Computed values

formula & case & theory & remark & mean adsorption energy per F atom, F taken from gaseous HF minus ½ H₂, negative if exothermic [eV] \\
\hline
Si-terminated Mo₃Si(110) surface covered by a layer of F atoms & F coverage of 4.4 atoms/nm² & rev-vdW-DF2 & this method missed its lab check on pure metals & -1.14 \\
layer of atomic F on the Si-terminated hexagonal MoSi2(10-11) surface & F coverage of 9.8 atoms/nm² & RPBE on rescaled rev-vdW-DF2 geometries & the same calculation in rev-vdW-DF2 missed its lab check on pure metals; metastable, as a structure with a displaced host atom lies lower & -0.95 \\
chemisorbed atomic F layer on the Ru(101̄0) surface & F coverage of 10.1 atoms/nm² & BEEF-vdW on rescaled rev-vdW-DF2 geometries & the same calculation in rev-vdW-DF2 missed its lab check on pure metals & -0.33 \\